* MgNiO₄Sn in Imma, no. 74: r²SCAN formation energy per atom -1.98 eV per atom
* layered perovskite La₂Na₂O₁₀Ti₃: r²SCAN formation energy per atom -3.29 eV per atom
* HfPdAl in Amm2: r²SCAN formation energy per atom -0.69 eV per atom
* GaNi₂O₄ in Imma, no. 74: HSE formation energy per atom -1.52 eV per atom
* antiperovskite Mn₃NPt: r²SCAN formation energy per atom -0.66 eV per atom
* Al₂MgN₄Si in Pc, no. 7: r²SCAN formation energy per atom -1.47 eV per atom
* C4N4Te in P212121: r²SCAN+rVV10 formation energy per atom 0.52 eV per atom
* B₂CrNb₂ in P4/mbm, no. 127: r²SCAN formation energy per atom -0.66 eV per atom